Calculated properties

tetragonal KClO$_{4}$ [#88] was studied in PBE0, where its formation energy equals -0.62 eV/atom. Experiment gives KClO4 (orthorhombic, Pnma) a formation enthalpy of -433.5 kJ/mol (298 K).
Within r2SCAN, rhombohedral platinum tin antimonide (Pt$_{2}$Sn$_{3}$Sb$_{3}$) [#148] is found to have a formation energy of -0.39 eV/atom.
orthorhombic CuSi$_{4}$P$_{3}$ [#38] was studied in r2SCAN, where its volume equals 18.4 Å³/atom.
orthorhombic intermetallic BaZn$_{5}$ [#63] (non-spin-polarized) was studied in r2SCAN, where its volume equals 19.6 Å³/atom.
Within PBE, monoclinic strontium iron hydride (SrFeH$_{8}$) [#11] (non-spin-polarized) is found to have a formation energy of -0.21 eV/atom.
tetragonal intermetallic Zr$_{4}$FeNi [#97] was studied in r2SCAN, where its density equals 7.09 g/cm³, its energy above competing phases equals 72 meV/atom, its cohesive energy equals 5.48 eV/atom and its states at Fermi level equals 1.06 per eV per atom.
Within DD-r2SCANH with spin-orbit coupling, tetragonal strontium lanthanum gallium oxide (SrLa$_{2}$Ga$_{2}$O$_{7}$) [#139] is found to have a calculated band gap of 5.59 eV.
CsNiO2 [C2/m] was studied in r2SCAN, where its density equals 4.25 g/cm³, its energy above competing phases equals -3 meV/atom and its cohesive energy equals 4.08 eV/atom.
pyrophanite (MnTiO$_{3}$) [#148] was studied in r2SCAN+U, where its lesser of the donor's d share of the valence edge and the acceptor's d share of the conduction edge equals 49 %.
triclinic iron aluminum oxide (Fe$_{5}$Al$_{3}$O$_{12}$) [#1] was studied in PBE, where its formation energy equals -1.84 eV/atom.
triclinic LiFeVO$_{4}$F [#2] (element: Li) was studied in r2SCAN+U, where its energy above rivals once emptied of Li equals 153 meV per atom.
Within r2SCAN, rhombohedral palladium titanium fluoride (PdTiF$_{6}$) [#148] is found to have a volume of 13.5 Å³/atom.
Within r2SCAN, tetragonal lithium tungsten selenide (Li$_{2}$WSe$_{4}$) [#121] is found to have a Bader charge of Se of -0.83 e.
OsNF2 [Cc] was studied in r2SCAN, where its density equals 7.75 g/cm³, its energy above competing phases equals 85 meV/atom, its cohesive energy equals 4.75 eV/atom and its states at Fermi level equals 0.22 per eV per atom.
Within r2SCAN, monoclinic chromium oxide (Cr$_{3}$O$_{5}$) [#15] is found to have a density of 5.00 g/cm³, a cohesive energy of 5.42 eV/atom and a states at Fermi level of 0.167 per eV per atom.
NaGaTe2 [No. 140] was studied in HSE06 with spin-orbit coupling, where its calculated band gap equals 0.83 eV.